DFT results

| crystal | space group | case | theory | result |
|---|---|---|---|---|
| Ta2NbAl2 | - | (100) film, about 14 Å thick (on the ordered crystal's own axes), with Zn for the outermost Al | HSE | calculated band gap 0.00 eV |
| CaIrCoSi2 | I-4m2 | neutral Ca-on-Ir antisite, 25-atom cell | r²SCAN+rVV10 | density of states N(E) averaged over approximately EF ± 0.4 eV 0.487 states/eV per atom |
| Pt2STe3 | - | sheet | WC | ionization potential (IP) 4.73 eV |
| Ga2Al3PAs4 | R3m | neutral As vacancy (site 4 of 4), supercell size: 70 atoms, reference: pure elements | GGA-PBEsol | ΔEf 3.64 eV |
| YSc6N7 | Immm | O substitutional on N (site 4 of 4), site fraction 1/14 | HSE | substitution energy -2.90 eV |
| FeCo2Pt | P4/mmm | - | vdW-DF-cx | density of states N(E) averaged over approximately EF ± 0.4 eV 1.101 states/eV per atom; near-EF spin polarization -34.07 %; highest spin moment of any atom 2.756 μB |
| RhAu8 | I4/mmm | - | MACE-MPA-0 (machine-learned potential) | C44 38.55 GPa; Γ-point frequency of the computational cell's topmost phonon branch 132.6 cm⁻¹; Hill-averaged Poisson ratio 0.409; polycrystalline longitudinal elastic wave velocity vl 3.191 km/s; shear sound speed (polycrystalline) 1.252 km/s; θD from the mean sound velocity 162.3 K |
| Mo4Co3 | P6/mmm | - | GGA-PBEsol | C33 605.9 GPa; C44 117.1 GPa; Hill-averaged Poisson ratio 0.307 |